Crystal  Symmetry  Method  Absorption of a small sphere in water (400 to 700 nm) [μm²/μm³]  Absorption of a small sphere in water (700 to 1350 nm) [μm²/μm³]
orthorhombic Mg₆RhAu₅  Cmmm, no. 65  r2SCAN meta-GGA  14  2.8
tetragonal TiNbCu₂Si₄  P4mm, no. 99  r2SCAN meta-GGA  10  3.3